DFT results

We ran r²SCAN on tetragonal HfTaIr2 [P4/mmm] and found that its states at the Fermi level per eV per atom of its element (Hf 5d) is 0.61, its states at the Fermi level per eV per atom of its element (Ta 5d) is 1.05 and its states at the Fermi level per eV per atom of its element (Ir 5d) is 0.38.
We ran r²SCAN on cubic ScMgAl4 [F-43m] and found that its states at the Fermi level per eV per atom of its element (Sc 3d) is 1.31 and its states at the Fermi level per eV per atom of its element (Al 3p) is 0.30.
We ran r²SCAN on HoGa2 [P6/mmm] and found that its states at the Fermi level per eV per atom of its element (Ho 5d) is 0.67, its states at the Fermi level per eV per atom of its element (Ga 4s) is 0.012 and its states at the Fermi level per eV per atom of its element (Ga 4p) is 0.16.
We ran r²SCAN on cubic YbH2 and found that its states at the Fermi level per eV per atom of its element (Yb 5d) is 0.43, its states at the Fermi level per eV per atom of its element (Yb 4f) is 2.88 and its states at the Fermi level per eV per atom of its element (H 1s) is 0.025.
When tetragonal Nb8Ni2PdSb4 [I-42m] is calculated with r²SCAN, the states at the Fermi level per eV per atom of its element (Nb 4d) is 0.91, the states at the Fermi level per eV per atom of its element (Ni 3d) is 0.84, the states at the Fermi level per eV per atom of its element (Pd 4d) is 0.23, the states at the Fermi level per eV per atom of its element (Sb 5s) is 0.006 and the states at the Fermi level per eV per atom of its element (Sb 5p) is 0.14.
When tetragonal SrNi4B4 [P42/n] is calculated with r²SCAN, the states at the Fermi level per eV per atom of its element (Sr 4d) is 0.25, the states at the Fermi level per eV per atom of its element (Ni 3d) is 0.49 and the states at the Fermi level per eV per atom of its element (B 2p) is 0.25.
When tetragonal La4MgPd15 [P4/mmm] is calculated with r²SCAN, the states at the Fermi level per eV per atom of its element (La 5d) is 0.41, the states at the Fermi level per eV per atom of its element (La 4f) is 0.030 and the states at the Fermi level per eV per atom of its element (Pd 4d) is 0.30.
We ran r²SCAN on monoclinic Fe2Pd8Sb [C2/m] and found that its states at the Fermi level per eV per atom of its element (Fe 3d) is 0.81, its states at the Fermi level per eV per atom of its element (Pd 4d) is 0.30, its states at the Fermi level per eV per atom of its element (Sb 5s) is 0.086 and its states at the Fermi level per eV per atom of its element (Sb 5p) is 0.41.
When monoclinic Y5Se6 [C2/m] is calculated with r2SCAN+rVV10, the states at the Fermi level per eV per atom of its element (Y 4d) is 0.72 and the states at the Fermi level per eV per atom of its element (Se 4p) is 0.075.
When Sc6Co2Sb [Immm] is calculated with r²SCAN, the states at the Fermi level per eV per atom of its element (Sc 3d) is 0.62, the states at the Fermi level per eV per atom of its element (Co 3d) is 0.37, the states at the Fermi level per eV per atom of its element (Sb 5s) is 0.015 and the states at the Fermi level per eV per atom of its element (Sb 5p) is 0.068.
When Y6Ga2Al [Immm] is calculated with r²SCAN, the states at the Fermi level per eV per atom of its element (Y 4d) is 0.50, the states at the Fermi level per eV per atom of its element (Ga 4s) is 0.007, the states at the Fermi level per eV per atom of its element (Ga 4p) is 0.19 and the states at the Fermi level per eV per atom of its element (Al 3p) is 0.088.
When MnNb3Te6 [P6322] is calculated with r2SCAN+rVV10, the states at the Fermi level per eV per atom of its element (Mn 3d) is 0.17, the states at the Fermi level per eV per atom of its element (Nb 4d) is 1.05, the states at the Fermi level per eV per atom of its element (Te 5s) is 0.013 and the states at the Fermi level per eV per atom of its element (Te 5p) is 0.15.
When orthorhombic YNiC2 [Amm2] is calculated with r²SCAN, the states at the Fermi level per eV per atom of its element (Y 4d) is 0.43, the states at the Fermi level per eV per atom of its element (Ni 3d) is 0.28 and the states at the Fermi level per eV per atom of its element (C 2p) is 0.14.
When monoclinic Sr8As2N3 [C2/m] is calculated with r2SCAN+rVV10, the states at the Fermi level per eV per atom of its element (Sr 4d) is 0.076, the states at the Fermi level per eV per atom of its element (As 4s) is 0.010, the states at the Fermi level per eV per atom of its element (As 4p) is 0.11 and the states at the Fermi level per eV per atom of its element (N 2p) is 0.023.
When orthorhombic Sc2Pt4GaAl [Amm2] is calculated with r²SCAN, the states at the Fermi level per eV per atom of its element (Sc 3d) is 0.74, the states at the Fermi level per eV per atom of its element (Pt 5d) is 0.18, the states at the Fermi level per eV per atom of its element (Ga 4s) is 0.065, the states at the Fermi level per eV per atom of its element (Ga 4p) is 0.52 and the states at the Fermi level per eV per atom of its element (Al 3p) is 0.49.
We ran r²SCAN on Zr6CuAg [I4/mmm] and found that its states at the Fermi level per eV per atom of its element (Zr 4d) is 0.63, its states at the Fermi level per eV per atom of its element (Cu 3d) is 0.063 and its states at the Fermi level per eV per atom of its element (Ag 4d) is 0.040.
We ran r²SCAN on orthorhombic ZrSn [Pnma] and found that its states at the Fermi level per eV per atom of its element (Zr 4d) is 0.34, its states at the Fermi level per eV per atom of its element (Sn 5s) is 0.004 and its states at the Fermi level per eV per atom of its element (Sn 5p) is 0.045.
We ran r²SCAN on tetragonal YRhBC [P4/nmm] and found that its states at the Fermi level per eV per atom of its element (Y 4d) is 0.17, its states at the Fermi level per eV per atom of its element (Rh 4d) is 0.68, its states at the Fermi level per eV per atom of its element (B 2p) is 0.11 and its states at the Fermi level per eV per atom of its element (C 2p) is 0.36.
When BaGaSi [P-6m2] is calculated with r²SCAN, the states at the Fermi level per eV per atom of its element (Ba 5d) is 0.67, the states at the Fermi level per eV per atom of its element (Ga 4s) is 0.018, the states at the Fermi level per eV per atom of its element (Ga 4p) is 0.27 and the states at the Fermi level per eV per atom of its element (Si 3p) is 0.17.
When tetragonal Y2RhGa8 [P4/mmm] is calculated with r²SCAN, the states at the Fermi level per eV per atom of its element (Y 4d) is 0.39, the states at the Fermi level per eV per atom of its element (Rh 4d) is 0.33, the states at the Fermi level per eV per atom of its element (Ga 4s) is 0.080 and the states at the Fermi level per eV per atom of its element (Ga 4p) is 0.23.
When monoclinic Y3Au4Ga2 [C2/m] is calculated with r²SCAN, the states at the Fermi level per eV per atom of its element (Y 4d) is 0.66, the states at the Fermi level per eV per atom of its element (Au 5d) is 0.079, the states at the Fermi level per eV per atom of its element (Ga 4s) is 0.030 and the states at the Fermi level per eV per atom of its element (Ga 4p) is 0.52.
When monoclinic Nb2Se2S [P21/m] is calculated with r²SCAN, the states at the Fermi level per eV per atom of its element (Nb 4d) is 0.70, the states at the Fermi level per eV per atom of its element (Se 4p) is 0.16 and the states at the Fermi level per eV per atom of its element (S 3p) is 0.072.
When hexagonal Nb4SnB2P [P-6m2] is calculated with r²SCAN, the states at the Fermi level per eV per atom of its element (Nb 4d) is 0.62, the states at the Fermi level per eV per atom of its element (Sn 5s) is 0.024, the states at the Fermi level per eV per atom of its element (Sn 5p) is 0.23, the states at the Fermi level per eV per atom of its element (B 2p) is 0.059 and the states at the Fermi level per eV per atom of its element (P 3p) is 0.055.
When tetragonal ordered Hf0.5Ti0.5Ag2 [P4/mmm] is calculated with r²SCAN, the states at the Fermi level per eV per atom of its element (Hf 5d) is 0.66, the states at the Fermi level per eV per atom of its element (Ti 3d) is 0.91 and the states at the Fermi level per eV per atom of its element (Ag 4d) is 0.032.